[WC] ordered KCl0.5I0.5 in R-3m, (11-20) surface plane, 11.4 Å film: ionization energy = 5.0 eV
[LAK] rock-salt PbTe, (001) surface plane, 16.1 Å film: theoretical band gap = 1.1 eV; vs measured: bulk PbTe (Fm-3m): band gap 0.31 eV (direct)
[DFT-PBE] In2Ga4PSb5 in Pm: theoretical band gap = 0.0 eV
[PBE+D3(BJ)] NaTiWO4 in P3m1, sheet, 1 layer: net magnetic moment = 0.1 μB/atom
[rev-vdW-DF2] Ge7Si5 in P3m1, Ga dopant on a Si site (site 4 of 5), 1 in 15 (remark: doubtful: it includes the strain energy of another functional's geometry): substitution energy = 0.2 eV
[DFT-PBEsol] YSc2InN4 in I-4m2, (100) surface, 9.2 Å film: ionization energy = 3.8 eV
[MACE-MPA-0 (machine-learned potential)] Li2AgCu2Cl5 in C2/m: volume = 24 Å³/atom
[DFT (r2SCAN)] HfZr2TiO8 in I-42m, neutral Zr vacancy, 24-atom cell: mean outward shift of the defect site's first shell of neighbours = 0.213 Å, largest shift of a host atom = 0.307 Å
[DFT-PBE] WP, film, in (100) orientation,, about 9 Å thick, with N for the outermost P: density of states within about 0.2 eV of the Fermi level = 0.618 states/eV per atom
[HSE06@PBE] ZrSn3S8 in P2/m, sheet, 2 layers: theoretical band gap = 1.7 eV
[DFT (LDA)] Sn4Ge3Si5 in Cm, neutral antisite Ge on the Si sublattice (site 2 of 5), 36-atom cell, from the pure elements (remark: doubtful: it includes the strain energy of another functional's geometry): formation energy = -0.2 eV
[optB86b-vdW] TaNb2Cr3N6 in P31m (remark: doubtful: it includes the strain energy of another functional's geometry): formation energy = -0.7 eV/atom